First-principles data

We ran PET-OMat-S (machine-learned potential) on a substitutional platinum impurity at the palladium site (Pt$_{\mathrm{Pd}}$) (8-fold site) in Pd$_4$CuIn$_3$ (space group P4/mmm) (1/16 substitution) and found that its ΔE$_{sub}$ is 0.14 eV.
When the (100) surface of YMoO3 (space group Pnma) (11.8 Å film) is calculated with DFT-r2SCAN (remark: not the ground state), the net spin moment is 0.60 μ_B/atom.